First-principles data

Q: What does PBEsol give for trigonal Al<sub>6</sub>As<sub>5</sub>Sb (P3m1) (+3% biaxial strain in the (0001) plane, other dimensions held)?
A: The calculated energy band gap is 0.52 eV.